First-principles data

gas-phase dissociative electron attachment e⁻ + AlMe3(OMe2) → AlMe2(OMe2) + CH3⁻ / B2GP-PLYP-D3(BJ)//ωB97X-D3(BJ) (remark: not checked against measurements) / thermochemical threshold E$_{th}$(0 K) 3.67 eV
tin-doped ZrO$_{2}$ in the polar Pca2_1 phase, Sn on 25% of cation sites, σ = 0, Zr$_{24}$Sn$_{8}$O$_{64}$ SQS (one configuration), monodomain, direction 1 = longest axis, direction 3 = +P defined from the fluorite structure / LDA (remark: not checked against measurements) / effective d33,f of a film clamped by its substrate, along c -8.07 pm/V
amorphous Si3N4 with 4.3 NH2 and 4.3 NH per nm², reaction [CH3O3S]* + HfCp(NMe2)3 → NMe2* + [CH3O3S]Hf(C5H5)(NMe2)2 (HfCp(NMe2)3 = (cyclopentadienyl)tris(dimethylamido)hafnium) at a full inhibitor layer of methanesulfonic acid (bound by MeSO3H + NH2* → CH3SO3* + NH3; 3.4 per nm²), 1.16 nm² cell, gas at 10 Pa / transition-state theory on r2SCAN+rVV10 (remark: not checked against measurements; from a constrained structure, not a true saddle; its edge-sharing tetrahedra may be unusually reactive; one patch of a glass that a learned potential made; the slab has a lower form; with estimated vibrations) / log10 of the prefactor of the reaction from the adsorbed state in s⁻¹ at 250 °C 11.0 / lg(k/s⁻¹) for the reaction starting from the adsorbed state, 250 °C -27.9
Σ13[001](320) symmetrical tilt grain boundary in body-centered cubic tantalum / r²SCAN (remark: not checked against measurements) / work of separation, W$_{sep}$ 4.13 J m-2
clean (110) surface of tungsten, full inhibitor layer of 3-hexyne (bound by hexyne → C6H9* + ½ H2), 1.48 nm² supercell, coverage of 3.4 molecules/nm² / r2SCAN+rVV10 / average length of the C–W bonds anchoring the molecules to the surface 2.26 Å / average Bader charge on each molecule's largest adsorbed fragment -1.44 e / Δμ$_{z}$ of the cell relative to the uninhibited surface, with z along the outward normal and positive meaning positive end outward 1.17 e Å
clean (0001) surface of ruthenium, reaction Ru(dmbd)(CO)3 → Ru(dmbd)(CO)3* (between the inhibitors; Ru(dmbd)(CO)3 = tricarbonyl(2,3-dimethylbutadiene)ruthenium) at a full inhibitor layer of butanal (bound by butanal → C4H7O* + ½ H2; 3.8 per nm²), less one molecule per cell,, supercell area 1.57 nm², p$_{gas}$ = 10 Pa / transition-state theory on r2SCAN+rVV10 (remark: not checked against measurements; from a constrained structure, not a true saddle; the inhibitors move aside, over an unknown barrier; the top may be a constrained point on the way into the layer; with estimated vibrations) / log10 of the net rate per site in s⁻¹ at 150 °C, ignoring competing reactions -4.3 / log10 of the net rate per site in s⁻¹ at 250 °C, ignoring competing reactions -3.9 / log10 of the net rate per site in s⁻¹ at 350 °C, ignoring competing reactions -3.7
InGaZnO$_{4}$ quenched into the amorphous state at 270 K ps⁻¹, no defects / r2SCAN ΔSCF (remark: such values missed their lab check; a learned potential made the glass) / change in the mean binding-energy difference O 1s less Ga 2p (relative to crystalline β-Ga2O3, mean over 8 quenched samples) -0.36 eV / change in the mean binding-energy difference O 1s less Ga 2p (relative to crystalline β-Ga2O3, lowest of 8 quenched samples) -0.50 eV / change in the mean binding-energy difference O 1s less Ga 2p (relative to crystalline β-Ga2O3, highest of 8 quenched samples) -0.23 eV / 1σ variation of the shift in mean ΔBE(O 1s − Ga 2p) across 8 quenched models 0.09 eV / change in the mean binding-energy difference O 1s less In 3d (relative to crystalline In2O3, mean over 8 quenched samples) 0.11 eV / change in the mean binding-energy difference O 1s less In 3d (relative to crystalline In2O3, lowest of 8 quenched samples) -0.01 eV
TS3 for Si–Ge bond cleavage in SiH$_{2}$(GeH$_{3}$)-GeH$_{3}$ (SiGe cluster model) by aqueous NH$_{2}$O⁻, 3 further explicit waters, etchant at 1 mol/L, associative path; at this point: Si-O forms and H transfer / B3LYP-D4/C-PCM / length of the Si–Ge bond to the leaving group 4.174 Å / imaginary frequency magnitude 1348 1/cm / d(Si–O) of the forming bond 1.946 Å / attack angle relative to the bond to the leaving group 44 degrees